Calculated properties

When CsIr$_2$Si$_2$ [#70] is calculated with r²SCAN, the computed E$_{gap}$ is 0.0 eV.

We ran HSE on Hg$_2$PdCl$_7$ [#2] and found that its computed E$_{gap}$ is 0.8 eV.